{"formula": "a-In-Ga-O (cation ratio In:Ga = 3:1)", "case": "O atom (bonded to 2 In and 1 Ga; 2.58 Å from the defect) at an O vacancy holding two H (charge 0; as two H on metals; the missing O was bonded to 3 In and 1 Ga; nearest metals Ga at 2.1 Å, In at 2.2 Å, In at 2.2 Å, In at 2.3 Å and In at 3.6 Å)", "xc": "r2SCAN", "remark": "such values missed their lab check; a learned potential made the glass", "electric quadrupole coupling constant C_Q of the O-17 nucleus [MHz]": 4.84, "EFG asymmetry parameter η": 0.81}
{"formula": "amorphous multicomponent oxide with In, Ga and Zn cations in a mole ratio of 1:4:1", "case": "O atom (bonded to 2 Ga and 1 Zn; 3.91 Å from the defect) at interstitial H (charge -1; as H on metal; nearest metals Ga at 1.6 Å, Zn at 1.8 Å, Ga at 2.8 Å, Ga at 2.9 Å and Ga at 3.0 Å)", "xc": "LAK on r2SCAN geometries", "remark": "such values missed their lab check; a learned potential made the glass; usually not the lowest form at this charge", "electric quadrupole coupling constant C_Q of the O-17 nucleus [MHz]": 5.61}
{"formula": "a-In-Zn-O (cation ratio In:Zn = 1:2)", "case": "O atom (bonded to 2 In and 1 Zn; 2.80 Å from the defect) at an O vacancy with one H 2.6 Å away (charge -1; as H on metal; the missing O was bonded to 2 In and 1 Zn; the metals nearest to the vacant site are Zn at 1.7 Å, In at 1.7 Å, In at 1.9 Å, In at 3.2 Å and Zn at 3.7 Å)", "xc": "r2SCAN", "remark": "such values missed their lab check; a learned potential made the glass; metals trap two of the electrons, and in HSE06 such forms are almost never as stable as charge +1", "electric quadrupole coupling constant C_Q of the O-17 nucleus [MHz]": 5.72, "EFG asymmetry parameter η": 0.72}
{"formula": "amorphous multicomponent oxide with In, Ga and Zn cations in a mole ratio of 1:3:6", "case": "O atom (neighbours Ga at 1.88 Å (which has 5 O), Zn at 1.88 Å (4 O), Zn at 1.92 Å (4 O); 3.15 Å from the defect) at interstitial H (charge -1; as H on metal; nearest metals Zn at 1.6 Å, Zn at 1.9 Å, Zn at 2.7 Å, Ga at 2.9 Å and Zn at 3.3 Å)", "xc": "r2SCAN", "remark": "such values missed their lab check; a learned potential made the glass; usually not the lowest form at this charge; includes a lasting rearrangement of the glass", "electric quadrupole coupling constant C_Q of the O-17 nucleus [MHz]": 5.79, "EFG asymmetry parameter η": 0.09}
{"formula": "a-In-Zn-O (cation ratio In:Zn = 2:1)", "case": "O atom (bonded to 3 In and 1 Zn; 3.96 Å from the defect) at an O vacancy (charge +2; the missing O was bonded to 3 In and 1 Zn; nearest metals In at 2.3 Å, In at 2.5 Å, In at 2.6 Å, In at 2.8 Å and Zn at 2.9 Å)", "xc": "HSE06 on r2SCAN geometries", "remark": "such values missed their lab check; a learned potential made the glass; includes a lasting rearrangement of the glass", "electric quadrupole coupling constant C_Q of the O-17 nucleus [MHz]": 3.37}
{"formula": "amorphous In-Ga oxide (In:Ga = 1:5)", "case": "O atom (bonded to 2 In and 2 Ga; 3.85 Å from the defect) at an O vacancy holding two H (charge 0; as two H on metals; the missing O was bonded to 1 In and 2 Ga; nearest metals Ga at 2.0 Å, In at 2.0 Å, Ga at 2.4 Å, Ga at 3.0 Å and Ga at 3.2 Å)", "xc": "r2SCAN", "remark": "such values missed their lab check; a learned potential made the glass", "electric quadrupole coupling constant C_Q of the O-17 nucleus [MHz]": -2.12, "EFG asymmetry parameter η": 0.70}
{"formula": "amorphous multicomponent oxide with In, Ga and Zn cations in a mole ratio of 3:2:1", "case": "O atom (bonded to 2 In, 1 Ga and 1 Zn; 3.44 Å from the defect) at interstitial H (charge -1; as H on metal; nearest metals In at 1.8 Å, Ga at 1.9 Å, Ga at 2.3 Å, In at 2.6 Å and Ga at 3.7 Å)", "xc": "r2SCAN", "remark": "such values missed their lab check; a learned potential made the glass; usually not the lowest form at this charge; includes a lasting rearrangement of the glass; the sign means little, as η is near 1", "electric quadrupole coupling constant C_Q of the O-17 nucleus [MHz]": 3.34, "EFG asymmetry parameter η": 0.99}
{"formula": "amorphous Ga-Zn oxide (Ga:Zn = 5:1)", "case": "O atom (bonded to 2 Ga and 2 Zn at 1.90 to 2.07 Å), defect-free, quenched sample 6", "xc": "r2SCAN with semicore states", "remark": "such values missed their lab check; a learned potential made the glass", "electric quadrupole coupling constant C_Q of the O-17 nucleus [MHz]": 1.45}
{"formula": "a-In-Zn-O (cation ratio In:Zn = 1:1)", "case": "O atom (bonded to 2 In and 2 Zn; to 1 In and 2 Zn without the defect; 3.11 Å from the defect) at an O vacancy (charge 0; the missing O was bonded to 2 In and 2 Zn; nearest metals In at 1.4 Å, Zn at 1.7 Å, In at 2.6 Å, Zn at 2.7 Å and Zn at 3.0 Å)", "xc": "r2SCAN", "remark": "such values missed their lab check; a learned potential made the glass; it may ionize in a larger cell", "electric quadrupole coupling constant C_Q of the O-17 nucleus [MHz]": 1.66, "EFG asymmetry parameter η": 0.87}
{"formula": "amorphous In-Ga-Zn oxide (In:Ga:Zn = 10:1:1)", "case": "O atom (bonded to 3 In and 1 Zn; 3.05 Å from the defect) at an O vacancy (charge +2; the missing O was bonded to 2 In and 1 Ga; nearest metals Ga at 2.1 Å, In at 2.4 Å, In at 2.4 Å, Zn at 2.9 Å and In at 3.5 Å)", "xc": "r2SCAN", "remark": "such values missed their lab check; a learned potential made the glass", "electric quadrupole coupling constant C_Q of the O-17 nucleus [MHz]": 4.06, "EFG asymmetry parameter η": 0.16}
{"formula": "Ga₂O₃ in the amorphous phase", "case": "O atom (bonded to 3 Ga; 3.02 Å from the defect) at an O vacancy holding one H (charge +1; as H on metal; the missing O was bonded to 3 Ga; nearest metals Ga at 1.9 Å, Ga at 2.0 Å, Ga at 2.4 Å, Ga at 2.8 Å and Ga at 3.6 Å)", "xc": "LAK on r2SCAN geometries", "remark": "such values missed their lab check; a learned potential made the glass", "electric quadrupole coupling constant C_Q of the O-17 nucleus [MHz]": 4.54}
{"formula": "amorphous multicomponent oxide with In, Ga and Zn cations in a mole ratio of 3:1:1", "case": "O atom (bonded to 3 In and 1 Ga; 3.95 Å from the defect) at an O vacancy holding two H (charge 0; as two H on metals; the missing O was bonded to 2 In and 1 Ga; nearest metals In at 1.8 Å, Ga at 2.0 Å, In at 2.9 Å, Zn at 3.1 Å and In at 3.3 Å)", "xc": "r2SCAN", "remark": "such values missed their lab check; a learned potential made the glass; includes a lasting rearrangement of the glass", "electric quadrupole coupling constant C_Q of the O-17 nucleus [MHz]": -2.31, "EFG asymmetry parameter η": 0.45}